Calculated properties

HSE06 predicts that substitutional Ru on the C site (Ru_C) in 4H-silicon carbide (2a site, CN = 4 (Si), d_avg = 1.89 Å) has a r_min(Ru–Si), charge state q = -1 of 2.18 Å, an off-center displacement of Ru (charge state -1) of 0.55 Å, a r_min(Ru–Si), charge state q = -2 of 2.20 Å and an off-center displacement of Ru (charge state -2) of 0.64 Å.
r2SCAN predicts that a Ru interstitial defect (Ruᵢ) in β-molybdenum disilicide in P6₂22 has a r_min(Ru–Si), charge state q = -2 of 2.13 Å.
HSE06 predicts that a Ru interstitial defect (Ruᵢ) in silicon has a r_min(Ru–Si), charge state q = +1 of 2.41 Å and a r_min(Ru–Si), charge state q = -1 of 2.41 Å.